With r2SCAN+rVV10, we obtain for Zn-site Ni (Ni_Zn) in spinel ZnGa2O4 (space group Fd-3m) (1 in 4) a net spin magnetization integrated over the cell of 2 μB and a maximum local spin moment of 1.616 μB.